Calculated properties

Y2Mn3Ge4 (No. 64)
functional: r2SCAN
states at the Fermi level: 0.37 per eV per atom

Ca2Zn3Sn (Fmmm)
functional: r2SCAN
states at the Fermi level: 0.36 per eV per atom

WFe22B6 (No. 216)
functional: r2SCAN
states at the Fermi level: 0.59 per eV per atom

Ta3W2 (No. 139)
functional: r2SCAN
states at the Fermi level: 0.86 per eV per atom